Computed values

With HISS, we obtain for a neutral Au-site vacancy in Al2AuMg8 in Immm (cell size N_atoms = 44) a DOS near EF (about ±0.4 eV) of 0.299 states/eV per atom.